Calculated properties

Compound; Symmetry; System; Functional; Energy of substitution [eV]
Na₃SbO₄; P4̄3n; Ge_Sb center, 1 in 4; PBEsol; 0.72
platinum telluride PtTe; R3̄m; Br_Te center, under +1% of biaxial strain in the (0001) plane, 1 in 14; PET-OMat-S (machine-learned potential); 0.28
cubic SrSi₂; -; As_Si center, 1 in 16; PBEsol; -0.09
lithium calcium manganese nitride Li₃CaMnN₃; R3̄; Cu_Ca center, 1 in 4; PBE; 3.45